First-principles data

r²SCAN predicts that Nb14RhIr in Cmmm has an unscreened plasma energy of the conduction electrons of 5.73 eV, a lowest bare plasma energy over all polarisations of 5.07 eV, a lowest plasmon energy ħω_pl of 11.26 eV, a localised surface plasmon Q factor (−ε<sub>1</sub>/ε<sub>2</sub>) for 633 nm light of 0.44, a solar absorptance of an opaque sample of 30 % and a visible transmittance T<sub>vis</sub> at a film thickness of 10 nm of 17 %.

r²SCAN gives GaNi<sub>2</sub>Mg<sub>3</sub>La<sub>2</sub> in Cm an unscreened plasma energy of the conduction electrons of 2.58 eV, a lowest bare plasma energy over all polarisations of 1.87 eV, a lowest plasmon energy ħω_pl of 12.17 eV, a localised surface plasmon Q factor (−ε<sub>1</sub>/ε<sub>2</sub>) for 633 nm light of 0.04, a solar absorptance of an opaque sample of 41 % and a visible transmittance T<sub>vis</sub> at a film thickness of 10 nm of 19 %.

r²SCAN predicts that Zn<sub>3</sub>PtZr in P2<sub>1</sub>/m has an unscreened plasma energy of the conduction electrons of 4.11 eV, a lowest bare plasma energy over all polarisations of 3.55 eV, a lowest plasmon energy ħω_pl of 14.47 eV, a localised surface plasmon Q factor (−ε<sub>1</sub>/ε<sub>2</sub>) for 633 nm light of 0.02, a solar absorptance of an opaque sample of 43 % and a visible transmittance T<sub>vis</sub> at a film thickness of 10 nm of 26 %.

r²SCAN predicts that PtCu2Zn6 in P-3m1 has an unscreened plasma energy of the conduction electrons of 7.49 eV, a lowest bare plasma energy over all polarisations of 6.70 eV, a lowest plasmon energy ħω_pl of 13.22 eV, a localised surface plasmon Q factor (−ε<sub>1</sub>/ε<sub>2</sub>) for 633 nm light of 0.87, a solar absorptance of an opaque sample of 26 % and a visible transmittance T<sub>vis</sub> at a film thickness of 10 nm of 24 %.

r²SCAN gives ZnPtLa<sub>2</sub> in Amm2 an unscreened plasma energy of the conduction electrons of 3.20 eV, a lowest bare plasma energy over all polarisations of 3.11 eV, a lowest plasmon energy ħω_pl of 12.10 eV, a localised surface plasmon Q factor (−ε<sub>1</sub>/ε<sub>2</sub>) for 633 nm light of 0.63, a solar absorptance of an opaque sample of 39 % and a visible transmittance T<sub>vis</sub> at a film thickness of 10 nm of 41 %.

r²SCAN predicts that AlIr<sub>2</sub>ScLa in I-4m2 has an unscreened plasma energy of the conduction electrons of 3.74 eV, a lowest bare plasma energy over all polarisations of 3.59 eV, a lowest plasmon energy ħω_pl of 13.78 eV, a solar absorptance of an opaque sample of 44 %, a visible transmittance T<sub>vis</sub> at a film thickness of 10 nm of 23 % and a hyperbolic bandwidth of 0.00 eV.

r²SCAN predicts that Zr<sub>5</sub>SiSb<sub>2</sub> in I4/mcm has an unscreened plasma energy of the conduction electrons of 2.94 eV, a lowest bare plasma energy over all polarisations of 2.31 eV, a lowest plasmon energy ħω_pl of 17.50 eV, a solar absorptance of an opaque sample of 46 %, a visible transmittance T<sub>vis</sub> at a film thickness of 10 nm of 32 % and a hyperbolic bandwidth of 0.00 eV.

r²SCAN gives ZrMg<sub>5</sub> in P-1 an unscreened plasma energy of the conduction electrons of 4.33 eV, a lowest bare plasma energy over all polarisations of 3.69 eV, a lowest plasmon energy ħω_pl of 12.31 eV, a localised surface plasmon Q factor (−ε<sub>1</sub>/ε<sub>2</sub>) for 633 nm light of 0.41, a solar absorptance of an opaque sample of 32 % and a visible transmittance T<sub>vis</sub> at a film thickness of 10 nm of 19 %.

r²SCAN predicts that GaPdIrSc in I-4m2 has an unscreened plasma energy of the conduction electrons of 5.14 eV, a lowest bare plasma energy over all polarisations of 2.59 eV, a lowest plasmon energy ħω_pl of 13.92 eV, a localised surface plasmon Q factor (−ε<sub>1</sub>/ε<sub>2</sub>) for 633 nm light of 0.06, a solar absorptance of an opaque sample of 42 % and a visible transmittance T<sub>vis</sub> at a film thickness of 10 nm of 29 %.

r²SCAN gives Mn<sub>2</sub>As (dimanganese arsenide) in P4/nmm an unscreened plasma energy of the conduction electrons of 2.92 eV, a lowest bare plasma energy over all polarisations of 1.59 eV, a lowest plasmon energy ħω_pl of 17.50 eV, a solar absorptance of an opaque sample of 53 %, a visible transmittance T<sub>vis</sub> at a film thickness of 10 nm of 27 % and a hyperbolic bandwidth of 0.00 eV.

r²SCAN predicts that Cu<sub>2</sub>MgY in Fm-3m has an unscreened plasma energy of the conduction electrons of 5.61 eV, a lowest plasmon energy ħω_pl of 12.78 eV, a localised surface plasmon Q factor (−ε<sub>1</sub>/ε<sub>2</sub>) for 633 nm light of 1.4, a solar absorptance of an opaque sample of 32 %, a visible transmittance T<sub>vis</sub> at a film thickness of 10 nm of 58 % and a mean ε2 over 800–2500 nm (interband only, no Drude term) of 25.

r²SCAN gives InZr<sub>2</sub>ScC in P4/mmm an unscreened plasma energy of the conduction electrons of 3.58 eV, a lowest bare plasma energy over all polarisations of 3.48 eV, a lowest plasmon energy ħω_pl of 15.07 eV, a solar absorptance of an opaque sample of 53 %, a visible transmittance T<sub>vis</sub> at a film thickness of 10 nm of 18 % and a hyperbolic bandwidth of 0.00 eV.

r²SCAN gives Cu<sub>8</sub>Rb<sub>3</sub>Se<sub>6</sub> in C2/m an unscreened plasma energy of the conduction electrons of 1.52 eV, a lowest bare plasma energy over all polarisations of 0.43 eV, a lowest plasmon energy ħω_pl of 12.73 eV, a solar absorptance of an opaque sample of 76 %, a visible transmittance T<sub>vis</sub> at a film thickness of 10 nm of 63 % and a hyperbolic bandwidth of 0.39 eV.

r²SCAN gives HfIrGa in Pnma an unscreened plasma energy of the conduction electrons of 4.19 eV, a lowest bare plasma energy over all polarisations of 3.29 eV, a lowest plasmon energy ħω_pl of 19.39 eV, a solar absorptance of an opaque sample of 44 %, a visible transmittance T<sub>vis</sub> at a film thickness of 10 nm of 28 % and a hyperbolic bandwidth of 0.00 eV.

r²SCAN gives LiHg3 in P63/mmc an unscreened plasma energy of the conduction electrons of 6.58 eV, a lowest bare plasma energy over all polarisations of 6.08 eV, a localised surface plasmon Q factor (−ε<sub>1</sub>/ε<sub>2</sub>) for 633 nm light of 0.62, a solar absorptance of an opaque sample of 25 %, a visible transmittance T<sub>vis</sub> at a film thickness of 10 nm of 17 % and a mean ε2 over 800–2500 nm (interband only, no Drude term) of 36.

r²SCAN gives Au<sub>2</sub>Pd<sub>2</sub>Mg in C2/m an unscreened plasma energy of the conduction electrons of 5.47 eV, a lowest bare plasma energy over all polarisations of 4.76 eV, a localised surface plasmon Q factor (−ε<sub>1</sub>/ε<sub>2</sub>) for 633 nm light of 0.42, a solar absorptance of an opaque sample of 34 %, a visible transmittance T<sub>vis</sub> at a film thickness of 10 nm of 30 % and a hyperbolic bandwidth of 0.00 eV.

r²SCAN gives IrLi in P-6m2 an unscreened plasma energy of the conduction electrons of 7.20 eV, a lowest bare plasma energy over all polarisations of 0.50 eV, a lowest plasmon energy ħω_pl of 7.85 eV, a solar absorptance of an opaque sample of 41 %, a visible transmittance T<sub>vis</sub> at a film thickness of 10 nm of 26 % and a hyperbolic bandwidth of 1.34 eV.

r²SCAN gives Bi<sub>2</sub>Pd<sub>3</sub>Ca in C2/m an unscreened plasma energy of the conduction electrons of 3.76 eV, a lowest bare plasma energy over all polarisations of 2.67 eV, a lowest plasmon energy ħω_pl of 11.22 eV, a localised surface plasmon Q factor (−ε<sub>1</sub>/ε<sub>2</sub>) for 633 nm light of 0.20, a solar absorptance of an opaque sample of 42 % and a visible transmittance T<sub>vis</sub> at a film thickness of 10 nm of 32 %.

r²SCAN predicts that NiCo<sub>2</sub>Sb<sub>6</sub> in P-31m has an unscreened plasma energy of the conduction electrons of 3.91 eV, a lowest bare plasma energy over all polarisations of 3.61 eV, a lowest plasmon energy ħω_pl of 16.67 eV, a solar absorptance of an opaque sample of 40 %, a visible transmittance T<sub>vis</sub> at a film thickness of 10 nm of 12 % and a hyperbolic bandwidth of 0.00 eV.

r²SCAN gives V4Cr3Pt in P4/mmm an unscreened plasma energy of the conduction electrons of 3.26 eV, a lowest bare plasma energy over all polarisations of 3.19 eV, a lowest plasmon energy ħω_pl of 14.17 eV, a solar absorptance of an opaque sample of 41 %, a visible transmittance T<sub>vis</sub> at a film thickness of 10 nm of 14 % and a hyperbolic bandwidth of 0.00 eV.

r²SCAN gives La5Mg4Ag4 in I4/m an unscreened plasma energy of the conduction electrons of 2.39 eV, a lowest bare plasma energy over all polarisations of 2.24 eV, a lowest plasmon energy ħω_pl of 10.88 eV, a localised surface plasmon Q factor (−ε<sub>1</sub>/ε<sub>2</sub>) for 633 nm light of 0.54, a solar absorptance of an opaque sample of 36 % and a visible transmittance T<sub>vis</sub> at a film thickness of 10 nm of 30 %.

r²SCAN gives Cu<sub>2</sub>Pd<sub>9</sub>Sb in P4/mmm an unscreened plasma energy of the conduction electrons of 3.28 eV, a lowest bare plasma energy over all polarisations of 3.09 eV, a localised surface plasmon Q factor (−ε<sub>1</sub>/ε<sub>2</sub>) for 633 nm light of 0.56, a solar absorptance of an opaque sample of 31 %, a visible transmittance T<sub>vis</sub> at a film thickness of 10 nm of 23 % and a hyperbolic bandwidth of 0.00 eV.

r²SCAN predicts that Sn<sub>6</sub>In<sub>5</sub> in C2/m has an unscreened plasma energy of the conduction electrons of 5.50 eV, a lowest bare plasma energy over all polarisations of 5.36 eV, a lowest plasmon energy ħω_pl of 12.36 eV, a localised surface plasmon Q factor (−ε<sub>1</sub>/ε<sub>2</sub>) for 633 nm light of 1.1, a solar absorptance of an opaque sample of 19 % and a visible transmittance T<sub>vis</sub> at a film thickness of 10 nm of 12 %.

r²SCAN gives In<sub>3</sub>Ru<sub>2</sub>La<sub>3</sub> in C2/m an unscreened plasma energy of the conduction electrons of 2.90 eV, a lowest bare plasma energy over all polarisations of 2.32 eV, a lowest plasmon energy ħω_pl of 13.11 eV, a solar absorptance of an opaque sample of 44 %, a visible transmittance T<sub>vis</sub> at a film thickness of 10 nm of 24 % and a hyperbolic bandwidth of 0.00 eV.